Crystal & Space group & Method & Result \\
\hline
Nb6PtCd & Pm-3 & DFT-r2SCAN & computed band gap 0.00 eV \\
sapphire (Al2O3) & - & DFT-HSE06 & net magnetization 0.00 μ_B/atom \\